At the r2SCAN level, InGaAlP3 (C2221) shows an E_form of -0.53 eV/atom.
According to PBEsol, ordered Na0.5Li0.5AlO2(010) (C2/m) (film thickness 4.3 Å) has an average distance from each atom to its closest neighbor of 1.900 angstrom, a geometric slab thickness excluding atomic radii of 3.543 angstrom and a minimum nearest-neighbour distance of 1.743 angstrom.
At the optB86b-vdW level, Mg2SnS3 (Immm) shows a calculated electronic band gap of 0.96 eV.
According to LDA, 3C-carborundum(110) (hydrogen-terminated film, 18.6 Å thick) has an electron affinity χ of 3.65 eV.
According to PBEsol, ordered PbS0.5Se0.5(110) (P4/mmm) (film thickness 12.0 Å) has an average distance from each atom to its closest neighbor of 2.813 angstrom, a geometric slab thickness excluding atomic radii of 9.077 angstrom and a minimum nearest-neighbour distance of 2.731 angstrom.
According to r2SCAN, ordered SnMo0.5W0.5O5 (Pm) has an average distance from Mo to its 4 nearest neighbors of 1.794 angstrom.
At the PBEsol level, PtAgCu2(110) (Pmm2) (film thickness 8.8 Å) shows a WF of 5.02 eV.
According to optB88-vdW, the (11-20) surface of ZnSiN2 (P3m1) (7.6 Å film) has a calculated minimum direct energy gap of 1.030 eV.
According to MACE-MPA-0 (machine-learned potential), the neutral Cu interstitial (Cu_i) in GeSi5C6 (P3m1) (48-atom supercell, elemental reference states) has an energy of formation of 4.83 eV.
According to PBE, the (110) surface of TiNbSi4 (F222) (6.3 Å film) has an average distance from each atom to its closest neighbor of 2.459 angstrom, a geometric slab thickness excluding atomic radii of 5.654 angstrom and a minimum nearest-neighbour distance of 2.392 angstrom.
At the PBE level, ordered Cd0.5Zn0.5S0.5Se0.5(11-20) (R3m) (film thickness 10.0 Å) shows an ionization potential (IP) of 5.73 eV.
At the PBEsol level, BaSeS (Cc) shows a minimum nearest-neighbour distance of 2.287 angstrom.
At the PBE level, the (10-10) surface of ZrN (P63/mmc) (5.5 Å film) shows a specific surface energy of 1.43 J m⁻².
At the PET-OMat-S (machine-learned potential) level, a neutral Al-on-In antisite (AlIn) (site 1 of 3) in ordered In0.6Al0.4P0.6As0.4 (Cm) (30-atom supercell, elemental reference states) shows an energy of formation of -0.70 eV.
According to PBEsol, a neutral Si-on-C antisite (SiC) (site 2 of 5) in ordered Sn0.2Si0.8C (P3m1) (40-atom supercell, elemental reference states) has an energy of formation of 3.48 eV.
At the PBEsol level, Ni2AuSn(110) (Fm-3m) (film thickness 6.5 Å) shows a WF of 4.90 eV.